First-principles data

When YMg4Pt5 (space group P4/mmm, tetragonal) is calculated with DFT (r2SCAN), the heat of formation is -0.94 eV atom⁻¹.
When Y4Ru2CuZn (space group R-3m, rhombohedral) is calculated with DFT (r2SCAN), the second-order elastic constant C11 is 144 GPa, the second-order elastic constant C12 is 71.5 GPa, the second-order elastic constant C13 is 69.3 GPa, the second-order elastic constant C33 is 146 GPa, the second-order elastic constant C44 is 35.8 GPa and the second-order elastic constant C14 is -1.8 GPa.
When Y5Pd6 (space group Cmmm, orthorhombic) is calculated with DFT (r2SCAN), the number of 4d electrons per yttrium atom in filled states is 1.8, the centroid of the occupied Y 4d PDOS (EF = 0) is -2.36 eV, the number of 4d electrons per palladium atom in filled states is 9.3 and the centroid of the occupied Pd 4d PDOS (EF = 0) is -3.33 eV.
When Sc3RhPd2 (space group P4/mmm, tetragonal) is calculated with DFT (r2SCAN), the second-order elastic constant C11 is 167 GPa, the second-order elastic constant C12 is 114 GPa, the second-order elastic constant C13 is 108 GPa, the second-order elastic constant C33 is 176 GPa, the second-order elastic constant C44 is 49.0 GPa and the second-order elastic constant C66 is 46.2 GPa.
We ran r2SCAN+U+rVV10 on RbNiCoCl6 (space group P312, trigonal) and found that its magnetization is 0.10 T.
We ran DFT (r2SCAN) on Ba2IrPt3Sn4 (space group P-4m2) and found that its mass per unit volume is 10.6 g/cc.
We ran DFT (r2SCAN) on YGaAl (space group C2/m, monoclinic) and found that its rigidity modulus is 58.1 GPa, its elastic modulus is 141 GPa, its Poisson's ratio is 0.21, its mass per unit volume is 5.01 g/cc, its bulk modulus (K) is 80.9 GPa and its universal anisotropy factor AU is 0.40.
We ran DFT (r2SCAN) on InPu2F8 (space group Cm, monoclinic) and found that its V/N is 15.7 Å^3/atom.
When Sr2Ir2GaSi (space group P4mm, tetragonal) is calculated with DFT (r2SCAN), the number of 5d electrons per iridium atom in filled states is 8.2, the centroid of the occupied Ir 5d PDOS (EF = 0) is -3.13 eV, the number of 4s electrons per gallium atom in filled states is 1.4, the centroid of the occupied Ga 4s PDOS (EF = 0) is -6.78 eV, the number of 4p electrons per gallium atom in filled states is 2.7 and the centroid of the occupied Ga 4p PDOS (EF = 0) is -2.72 eV.
We ran r2SCAN+rVV10 on Zr4SiTe5 (space group C2/m, monoclinic) and found that its number of 5p electrons per tellurium atom in filled states is 4.4 and its centroid of the occupied Te 5p PDOS (EF = 0) is -2.86 eV.
When Rh2NiSb (space group I4/mmm, tetragonal) is calculated with DFT (r2SCAN), the partial DOS of Rh 4d states at EF per eV and Rh atom is 0.57, the partial DOS of Ni 3d states at EF per eV and Ni atom is 1.34, the partial DOS of Sb 5s states at EF per eV and Sb atom is 0.018 and the partial DOS of Sb 5p states at EF per eV and Sb atom is 0.14.
When GdFeCoSi2 (space group I-4m2, tetragonal) is calculated with DFT (r2SCAN), the Drude plasma energy ħΩ_p is 3.87 eV, the root-mean-square Fermi velocity is 4.38 ×10⁵ m/s, the product of resistivity and mean free path is 15.2 ×10⁻¹⁶ Ω m², the lowest plasma frequency ωp is 3.58 eV, the maximum Drude plasma frequency is 4.40 eV and the ρ0λ along the best axis is 12.0 ×10⁻¹⁶ Ω m².
We ran r2SCAN+rVV10 on K3Np3SnS8 (space group R-3m, rhombohedral) and found that its Drude plasma energy ħΩ_p is 1.76 eV, its root-mean-square Fermi velocity is 3.10 ×10⁵ m/s, its product of resistivity and mean free path is 54.9 ×10⁻¹⁶ Ω m², its lowest plasma frequency ωp is 0.25 eV, its maximum Drude plasma frequency is 2.15 eV and its ρ0λ along the best axis is 36.9 ×10⁻¹⁶ Ω m².
When Nb2PtSe4S2 (space group C2/m, monoclinic) is calculated with r2SCAN+rVV10, the DOS(EF) (with SOC) is 0.16 per eV per atom.
When Ra2SnO4 (space group I4/mmm, tetragonal) is calculated with DFT (r2SCAN), the avg. Bader charge (Ra) is 1.59 e, the avg. Bader charge (Sn) is 2.49 e and the avg. Bader charge (O) is -1.42 e.
When Rb3Fe2Se4 (space group Pnma, orthorhombic) is calculated with DFT (r2SCAN), the mean Fe spin moment together with the spin it induces in its surroundings is 4.29 μ_B.